Computed values

## TiSi$_{2}$ (Fddd), H diffusing interstitially, no tunneling, with a the shortest axis and c the longest, in the fastest direction, along [010]
RPBE + harmonic transition-state theory on rescaled r2SCAN geometries and vibrations results
remark: not checked against measurements
log₁₀ D (D in m²/s) at 100 °C: -11.5
log₁₀ D (D in m²/s) at 400 °C: -9.1
log₁₀ D (D in m²/s) at 800 °C: -8.0
effective activation energy of diffusivity, −k$_{B}$ d(ln D)/d(1/T), at 400 °C: 0.42 eV
common logarithm of the diffusion frequency factor D₀ in m²/s at 400 °C: -6.0

## RuAl (Pm$\bar{3}$m), He diffusing interstitially
r2SCAN + harmonic transition-state theory results
remark: not checked against measurements; the barrier differs much at the rougher settings that chose the path; most of the impurity would be trapped at vacancies, so a measured diffusivity would be lower
log₁₀ D (D in m²/s) at 100 °C: -11.8
log₁₀ D (D in m²/s) at 400 °C: -9.3
log₁₀ D (D in m²/s) at 800 °C: -8.2
effective activation energy of diffusivity, −k$_{B}$ d(ln D)/d(1/T), at 400 °C: 0.40 eV
common logarithm of the diffusion frequency factor D₀ in m²/s at 400 °C: -6.3

## Al (Fm$\bar{3}$m), N diffusing interstitially
PBEsol + harmonic transition-state theory on rescaled r2SCAN geometries and vibrations results
remark: the same calculation in r2SCAN missed its lab check on diffusivities
log₁₀ D (D in m²/s) at 100 °C: -18.2
log₁₀ D (D in m²/s) at 400 °C: -12.7
log₁₀ D (D in m²/s) at 800 °C: -10.2
effective activation energy of diffusivity, −k$_{B}$ d(ln D)/d(1/T), at 400 °C: 0.92 eV
common logarithm of the diffusion frequency factor D₀ in m²/s at 400 °C: -5.8

## Ir (Fm$\bar{3}$m), He diffusing interstitially
r2SCAN + harmonic transition-state theory results
remark: not checked against measurements; most of the impurity would be trapped at vacancies, so a measured diffusivity would be lower
log₁₀ D (D in m²/s) at 100 °C: -9.4
log₁₀ D (D in m²/s) at 400 °C: -8.5
log₁₀ D (D in m²/s) at 800 °C: -8.2
effective activation energy of diffusivity, −k$_{B}$ d(ln D)/d(1/T), at 400 °C: 0.12 eV
common logarithm of the diffusion frequency factor D₀ in m²/s at 400 °C: -7.5